DFT results

Compound; Case; Functional; Remark; Result
clean tungsten (110) surface; "bis(acetylacetonato)dioxomolybdenum adsorbed on a full inhibitor layer of aniline (bound by aniline → C6H6N* + ½ H2; 2.0 per nm²), less one molecule per cell,, at a gas pressure of 10 Pa, in a 1.48 nm² simulation cell"; transition-state theory on rev-vdW-DF2//r2SCAN+rVV10; "not checked against measurements; with estimated vibrations"; log10 of the equilibrium fractional coverage of the molecular (non-dissociated) precursor state at 250 °C, ignoring its reactions 0.0
non-crystalline SiO2 with 4.1 surface OH groups per square nanometer; dicarbonyl(cyclopentadienyl)(ethyl)ruthenium adsorbed, at a gas pressure of 10 Pa, in a 1.45 nm² simulation cell; transition-state theory on optB88-vdW//r2SCAN+rVV10; "not checked against measurements; one patch of a glass that a learned potential made; the slab has a lower form"; log10 of the equilibrium fractional coverage of the molecular (non-dissociated) precursor state at 250 °C, ignoring its reactions -3.5
bare Cu(111); "tetrakis(dimethylamido)hafnium adsorbed on a full inhibitor layer of butanethiol (bound by BuSH → C4H9S* + ½ H2; 6.1 per nm²), 1.48 nm² cell, gas at 10 Pa"; transition-state theory on rev-vdW-DF2//r2SCAN+rVV10; "not checked against measurements; with estimated vibrations"; log10 of the equilibrium fractional coverage of the molecular (non-dissociated) precursor state at 250 °C, ignoring its reactions -11.8
bare Ru(0001); "tetrakis(dimethylamido)hafnium adsorbed on a full inhibitor layer of butanethiol (bound by BuSH → C4H9S* + ½ H2; 5.7 per nm²), 1.57 nm² cell, gas at 10 Pa"; transition-state theory on optB88-vdW//r2SCAN+rVV10; "not checked against measurements; with estimated vibrations"; log10 of the equilibrium fractional coverage of the molecular (non-dissociated) precursor state at 250 °C, ignoring its reactions -8.8
bare TiN(100); "MoO2Cl2 adsorbed on a full inhibitor layer of trichloro(propyl)silane (bound by Si(nPr)Cl3 → SiC3H7Cl2* + Cl*; 1.7 per nm²), less one molecule per cell,, 1.78 nm² cell, gas at 10 Pa"; transition-state theory on r2SCAN+rVV10; "not checked against measurements; its electronic state is in doubt; with estimated vibrations"; log10 of the equilibrium fractional coverage of the molecular (non-dissociated) precursor state at 400 °C, ignoring its reactions 0.0
non-crystalline Si3N4 with 4.3 surface NH2 and 4.3 surface NH per square nanometer; "Mo(CO)6 adsorbed on a full inhibitor layer of benzotriazole (bound by benzotriazole + NH2* → C6H4N3* + NH3; 3.4 per nm²), less one molecule per cell,, at a gas pressure of 10 Pa, in a 1.16 nm² simulation cell"; transition-state theory on ωB97M-V//r2SCAN+rVV10; "not checked against measurements; one patch of a glass that a learned potential made; the slab has a lower form; with estimated vibrations"; log10 of the equilibrium fractional coverage of the molecular (non-dissociated) precursor state at 250 °C, ignoring its reactions -5.9
bare Mo(110); "MoO2Cl2 adsorbed on a full inhibitor layer of chlorotrimethylsilane (bound by SiMe3Cl → SiC3H9* + Cl*; 2.0 per nm²), less one molecule per cell,, 1.54 nm² cell, gas at 10 Pa"; transition-state theory on optB88-vdW//r2SCAN+rVV10; "not checked against measurements; with estimated vibrations"; log10 of the equilibrium fractional coverage of the molecular (non-dissociated) precursor state at 400 °C, ignoring its reactions 0.0
non-crystalline TiO2 with 4.1 surface OH groups per square nanometer; tris(acetylacetonato)ruthenium adsorbed, at a gas pressure of 10 Pa, in a 1.46 nm² simulation cell; transition-state theory on r2SCAN+rVV10; "not checked against measurements; a lower, reacted state exists; one patch of a glass that a learned potential made"; log10 of the equilibrium fractional coverage of the molecular (non-dissociated) precursor state at 250 °C, ignoring its reactions -2.9